Simulation summary

When the Σ5 (740)/(810)[001] asymmetric tilt grain boundary in diamond-cubic Si is calculated with HSE06 (remark: from thin grains and few k-points, so it can be tenths of an eV off), the computed E_g is 1.41 eV, the highest occupied level relative to the bulk VBM is -0.12 eV and the lowest unoccupied level relative to the bulk conduction band minimum is 0.16 eV.